Simulation summary

compound	symmetry	functional	d_min(C–first shell) [Å]	maximum first-shell bond length around carbon [Å]
Y₂FeC₂	C2/m	PBEsol	1.847	1.879
VTi₅C₆	C2/m	r2SCAN	2.120	2.178